Simulation summary

In the lab, Hg2SO4 (P2/c) shows a refractive index of 1.81 (at 589 nm, middle principal value). Calculations on dimercury sulfate (P2/c) with r2SCAN, of the electrons alone yield a birefringence of 0.384 and a refractive index of 1.954.
With r2SCAN, of the electrons alone, at long wavelengths, we obtain for Ba(ClO2)2 (C2/m) a birefringence of 0.289 and a refractive index of 1.759.
With HSE06, of the electrons alone, at long wavelengths, we obtain for Cs2O2 (Immm) a birefringence of 0.009 and a refractive index of 1.662.
Calculations on SnSO4 (Pnma) with r2SCAN, of the electrons alone, at long wavelengths yield a birefringence of 0.069 and a refractive index of 1.843.